With vdW-DF-cx, we obtain for Mn5 Pt1 (No. 189) (lattice parameters set to Mn5Ni values) a calculated band gap of 0.00 eV.
Calculations on CoNi5O8 (F-43m) (+2% biaxial strain in the (111) plane) with hybrid DFT (HSE06) (remark: doubtful: the run may have ended in a false, metastable or unconverged electronic or spin state) yield a net moment of 0.36 μB per atom.